{"compound": "(100) orthorhombic sodium aurate surface", "space_group": "#63", "system": "9.0 Å slab", "method": "r2SCAN", "calculated smallest direct gap [eV]": 1.448}
{"compound": "(11-20) trigonal InGaNAs surface", "space_group": "#156", "system": "5.6 Å slab", "method": "r2SCAN", "surface energy [J/m²]": 0.73}
{"compound": "(110) cubic Cs2KIrF6 surface", "space_group": "#225", "system": "9.6 Å slab", "method": "r2SCAN", "electron affinity [eV]": 1.65}
{"compound": "rhombohedral W5Al2C3", "space_group": "#166", "system": "substitutional Mo on the W site (Mo_W) (site 3 of 3), 1-in-20 replacement", "method": "MACE-MPA-0 (machine-learned potential)", "substitution energy [eV]": -0.29}
{"compound": "orthorhombic lanthanum disulfide", "space_group": "#62", "system": "substitutional Sb on the S site (Sb_S) (site 2 of 3), 1-in-32 replacement", "method": "mTASK", "calculated widest gap near the Fermi level [eV]": 0.954, "calculated gap between filled and empty levels [eV]": 0.000}
{"compound": "tetragonal CsCuF3", "space_group": "#127", "method": "SevenNet-0 (machine-learned potential)", "shear modulus (Hill average) [GPa]": 11.82, "Young's modulus (Hill average) [GPa]": 30.38, "elastic constant C11 [GPa]": 34.61, "elastic constant C12 [GPa]": 4.76, "elastic constant C13 [GPa]": 17.38, "elastic constant C33 [GPa]": 99.62}
{"compound": "(11-20) trigonal CoAgAl2 surface", "space_group": "#164", "system": "8.5 Å slab", "method": "GAM", "density of states within about 0.2 eV of the Fermi level [states/eV per atom]": 0.637, "spin polarisation near the Fermi level [%]": -39.75, "largest spin moment on one atom [μB]": 1.372}
{"compound": "tetragonal tribarium silicate", "space_group": "#140", "method": "PBEsol+D3(BJ)", "calculated widest gap near the Fermi level [eV]": 3.443, "calculated gap between filled and empty levels [eV]": 3.443}
{"compound": "RuB", "space_group": "P-6m2", "method": "PET-OMat-S (machine-learned potential)", "volume [Å³ per atom]": 10.1}
{"compound": "monoclinic Sr2ZrSnO6", "space_group": "#12", "system": "neutral Sr vacancy (V_Sr), vs. pure elements, 30 atoms/cell", "method": "PBEsol", "defect formation energy [eV]": 9.18}
{"compound": "ScV2Ga4", "space_group": "I4/mmm", "system": "(101) surface, 4.0 Å film", "method": "LDA", "work function [eV]": 4.83}
{"compound": "trigonal Ca3AuIn3Ge2", "space_group": "#157", "system": "neutral B interstitial defect (B_i), vs. pure elements, 27 atoms/cell", "method": "PET-OMat-S (machine-learned potential)", "defect formation energy [eV]": 2.76}
{"compound": "tetragonal CrFe4Ir4", "space_group": "#139", "method": "mBEEF", "net moment [μB per atom]": 1.59}
{"compound": "monoclinic HfZr5TiN7", "space_group": "#8", "system": "substitutional P on the N site (P_N) (site 2 of 7), 1-in-21 replacement", "method": "r2SCAN", "lattice constant a [Å]": 5.603, "lattice constant b [Å]": 3.235, "lattice constant c [Å]": 18.54, "mean distance from the doped site to its 6 nearest neighbours [Å]": 2.454, "change in volume per atom [%]": 2.607}
{"compound": "(10-10) hexagonal BaPdO3 surface", "space_group": "#186", "system": "19.6 Å slab", "method": "MACE-MPA-0 (machine-learned potential)", "surface energy [J/m²]": 0.50}
{"compound": "triclinic ordered Sn0.3125Ge0.375Si0.3125", "space_group": "#1", "system": "substitutional Al on the Ge site (Al_Ge) (site 5 of 6), 1-in-12 replacement", "method": "TM", "remark": "doubtful: it includes the strain energy of another functional's geometry", "substitution energy [eV]": 0.21}